formula & space group & functional & volume [Å3/atom] \\
\hline
HfPdAuAl & F-43m & DFT (PBEsol) & 16.8 \\